Ni4As3Bi [#25], uniaxially strained by -1.5% along [100] by PBEsol => density of states within about 0.2 eV of the Fermi level 0.624 states/eV per atom